DFT results

| Compound | Space group | Functional | Remark | Mixing energy relative to K3NaSe2O8 and K3NaTe2O8 in the P-3m1 structure [meV atom⁻¹] |
|---|---|---|---|---|
| trigonal K3NaTeSeO8 | P3m1, #156 | r2SCAN+rVV10 | doubtful: the cell and its end members may not have kept one structure | 6.130 |